Simulation summary

AlTlF4 in I4/mcm, tetragonal was studied in HSE06@PBE, where its calculated lowest direct bandgap equals 5.338 eV.
GaAg6Sb in Pmm2, orthorhombic (uniaxial ε_[100] = -2.25%, ε⊥ = 0) was studied in PBE+D4, where its DOS near EF (about ±0.2 eV) equals 0.289 states/eV per atom.